Simulation summary

Compound	Symmetry	System	Theory	Remark	Result
CaI2	Pnnm	+1.6% uniaxial strain along [010]	r²SCAN	-	volume 41.9 A^3/atom
full-Heusler AlFe$_{2}$Nb	#225	biaxially strained by +1.5% in the (001) plane, cell otherwise fixed	GGA-PBEsol	without LO-TO splitting	highest optical phonon frequency at Γ 338 cm^-1
chalcopyrite AlAgSe$_{2}$	#122	-4.5% biaxial strain parallel to (100)	GGA-PBE	-	energy relative to the unstrained structure 18.54 meV atom⁻¹; avg. in-plane stress (+ = tension) -2.622 GPa
TiCu	P-6m2	-2.4% biaxial strain in the (0001) plane	GGA-PBEsol	without LO-TO splitting	highest optical phonon frequency at Γ 255 cm^-1
GaMn$_{3}$N	#221	-	GGA-PBE	-	net spin moment 0.60 μ_B/atom
ordered AlTe0.25Se0.25S0.5	P3m1	-	LAK	-	effective mass of electrons 0.70 m_e
FeCoMnNi	Pmmm	+2% uniaxial strain along [100], other dimensions held	LDA	-	density of states N(E) averaged over approximately E$_{F}$ ± 0.2 eV 1.528 states/eV per atom; Fermi velocity averaged over the Fermi surface 2.343 10⁵ m/s; electron spin polarization in an energy window around E$_{F}$ 38.26 %; largest atomic spin magnetic moment 1.693 Bohr magnetons
bazirite (ZrBaSi$_{3}$O$_{9}$)	-	-4.5% biaxial strain parallel to (0001)	rigid-ion Morse (force field)	-	volume 13.9 A^3/atom
SnHfSi2O8	Imm2	-0.8% biaxial strain in the (001) plane	PET-OMAD-S (machine-learned potential)	-	volume 10.0 A^3/atom
ZnCu$_{2}$GeSe$_{4}$	#82	-3% strain along [110], no Poisson relaxation	GGA-PBEsol	-	avg. NN distance r$_{NN}$ 2.367 angstrom; minimum first-shell coordination distance d$_{min}$ of Zn 2.410 angstrom; largest Zn–ligand distance in the first coordination shell 2.417 angstrom
ordered CdS$_{0.5}$Te$_{0.5}$	#156	-	MACE-MPA-0 (machine-learned potential)	-	softest optical mode frequency at q = 0 (negative if unstable) 35.81 cm^-1
Ga2Al3Sb5	Cm	-4.5% biaxial strain in the (001) plane, other dimensions held	HSE06@PBE	-	theoretical band-gap energy 1.24 eV